Simulation summary

Calculations on an In atom (bonded to 5 O; to 6 O without the defect; 2.70 Å from the defect) at an O vacancy (charge +2; the missing O was bonded to 2 In and 1 Ga; nearest metals In at 2.3 Å, Ga at 2.4 Å, In at 2.4 Å, In at 2.7 Å and Ga at 3.5 Å) in a-InGaZnO (In:Ga:Zn = 2:1:1) with r2SCAN (remark: not checked against measurements; a learned potential made the glass; includes a lasting rearrangement of the glass; without the cell's charged background, about 0.2 eV higher per unit of positive charge; with the core hole its sign may differ) yield an initial-state chemical shift of the In 1s binding energy from its mean in the defect-free film of 0.19 eV and an initial-state In 1s core-level binding energy shift relative to the same atom in the defect-free structure of -0.02 eV.